| Formula | Symmetry | System | Theory | Remark | Result |
|---|---|---|---|---|---|
| HfO6Ti2 | P-31m | - | PBEsol | - | volume 10.9 Å³/atom |
| NiCuIn4 | P4/mmm | on the lattice of NiAuIn4 | PBEsol | - | lowest optical phonon at the zone centre (negative if imaginary) 62.81 cm⁻¹ |
| Ge2SeTe | R3m | +3% uniaxial strain along [1-100] | rVV10 | - | lowest optical phonon at the zone centre (negative if imaginary) 42.77 cm⁻¹ |
| GeMg6O8 | Fm-3m | (001) biaxial strain, ε = -1.5% | TASK | - | calculated band gap 6.62 eV |
| Ag3Al4Zn5 | Cm | - | PBEsol | - | volume 15.4 Å³/atom |
| SnGeSe4 | P-42c | - | TASK | - | hole mass (harmonic mean over directions) 0.469 m_e |
| As4CdMgSi2 | I-4 | - | LDA | - | volume 23.3 Å³/atom |
| InNi2 | Fd-3m | - | SevenNet-l3i5 (machine-learned potential) | - | longitudinal speed of sound in a polycrystal 4.484 km/s; transverse speed of sound in a polycrystal 1.882 km/s; elastic Debye temperature 262.5 K |
| ordered Cs0.4Na0.6H | C2/m | - | HSE06 | - | calculated band gap 3.90 eV |
| HgS3Te2Zn4 | Imm2 | - | AM05 | - | volume 23.9 Å³/atom |
| rubidium hexachloroplumbate(IV) (Rb2PbCl6) | Fm-3m | - | PBEsol | doubtful | mean electronic relative permittivity 3.355; long-wavelength refractive index (mean over directions) 1.832 |
| eta-Ti3N2 | R-3m | - | HSE06 | without LO-TO splitting | top optical phonon 567 cm-1 |
| LuZr3 | P-6m2 | - | PET-OMat-S (machine-learned potential) | - | volume 24.6 Å³/atom |
| Al5N2P3 | R3m | -1.6% axial strain in the [11-20] direction | HISS | - | calculated band gap 1.00 eV |
| C4Nb3Zr3 | C2 | - | HSE06 | - | volume 13.9 Å³/atom |
| AsNbPTa | Imm2 | - | r2SCAN | doubtful | electron-phonon coupling constant λ 0.049; electrons' mean free path at 300 K 44.43 nm |